Simulation summary

formula; system; functional; remark; ionization potential [eV]
Sn2SSe; sheet, on the lattice of Pb2SSe; revTPSS; doubtful: the k-points may have missed a band edge, or a crossing of bands; 4.72